First-principles data

r2SCAN+SOC gives a (100)-oriented surface of Mg2Au2Ag intermetallic (P4/mbm, No. 127) (11.2 Å film) a DOS near EF (about ±0.2 eV) of 0.362 states/eV per atom. GGA-PBEsol predicts that the (10-10) surface of MnGe (P6/mmm) (11.6 Å film) has a DOS near EF (about ±0.2 eV) of 0.526 states/eV per atom, a spin polarisation near the Fermi level of -6.63 % and a highest spin magnetic moment among all atomic sites of 2.080 μ_B. r²SCAN gives La3In2Ga (P-3m1) a DOS near EF (about ±0.2 eV) of 0.458 states/eV per atom. HSE predicts that the (110) surface of Fe2Ir (C2/m) (5.3 Å film) has a DOS near EF (about ±0.2 eV) of 0.321 states/eV per atom, a spin polarisation near the Fermi level of -6.87 % and a highest spin magnetic moment among all atomic sites of 3.448 μ_B. r²SCAN predicts that MgYAlGe2 (P3m1) has a DOS near EF (about ±0.2 eV) of 0.127 states/eV per atom. BEEF-vdW predicts that an ultrathin sheet of zirconium niobium telluride Zr3NbTe8 (R-3m, No. 166) (1 layer) (remark: doubtful) has a DOS near EF (about ±0.2 eV) of 0.283 states/eV per atom. OFR2 predicts that the (100) surface of PtAu3In2 (C2/m) (19.0 Å film) has a DOS near EF (about ±0.2 eV) of 0.315 states/eV per atom. HSE predicts that a (101)-oriented surface of thorium germanide Th2Ge (I4/mcm, No. 140) (9.3 Å film) has a DOS near EF (about ±0.2 eV) of 0.778 states/eV per atom. r²SCAN gives a Zr4SiC2P(11-20) slab (P-6m2, No. 187) (6.7 Å film) a DOS near EF (about ±0.2 eV) of 0.506 states/eV per atom. r²SCAN predicts that a (111)-oriented surface of scandium rhodium boride Sc2Rh6B (Fm-3m, No. 225) (9.1 Å film) has a DOS near EF (about ±0.2 eV) of 0.896 states/eV per atom. optB86b-vdW+SOC gives a (010) film of TaRu (about 10 Å thick) a DOS near EF (about ±0.2 eV) of 0.912 states/eV per atom. GGA-PBEsol gives ScNi2Al intermetallic (Fm-3m, No. 225) a DOS near EF (about ±0.2 eV) of 0.575 states/eV per atom and an average Fermi velocity of 4.953 10⁵ m/s.